Calculated properties

Formula, Space group, Case, Functional, Remark, Work function [eV]
(11-20) Ba1 Rh2 Sb1 surface, R-3m, 9.0 Å thick, r²SCAN, -, 3.30
Hf1 Nb1 Zr3, -, "(010)-oriented slab, thickness: approx. 14 Å, indexing: ordered cell, substitution: Ta for outermost Zr", MS-B86bl, -, 3.91
(110) Ir5 Sc4 Ti1 surface, P4/mmm, 8.7 Å thick, r2SCAN+SOC, -, 4.24
TiAl5, C2/m, "(010) surface, 17.1 Å film", PBEsol, -, 3.98
B1 Mo1, -, "(100)-oriented slab, ≈8 Å thick, Mo → W substitution at the outermost Mo sites", r²SCAN, -, 4.75
Se10 Sn2 Ti2 Zr1, -, "Va_Ti (q = 0) center in a sheet, 30 atoms per supercell", r²SCAN, doubtful, 6.02
Ta6Nb, R-3, "(10-10) surface, 10.6 Å film", r2SCAN+SOC, -, 4.41
(110) C4 Hf1 N1 Zr4 surface, I4/mmm, 9.3 Å thick, PBEsol, -, 3.63
(010) As2 Mg2 Pd3 surface, C2/m, 9.2 Å thick, PBEsol, -, 4.46
(101) Cu1 Sc1 Zr4 surface, P4/mmm, 12.3 Å thick, LDA, -, 3.62
(010) orthorhombic NiGe surface, -, 3.4 Å thick, r²SCAN, -, 4.96
(001) Ge2 Ni1 Zr2 surface, C2/m, 8.5 Å thick, PBEsol, -, 3.77